Computed values

* Al₄C₃ (C2/m): r2SCAN0 median energy of the optical transitions 7.907 eV
* Sr2In7Ge (P-4m2), neutral In vacancy (site 3 of 5), 30-atom cell: HSE06 density of states within about 0.4 eV of the Fermi level 0.340 states/eV per atom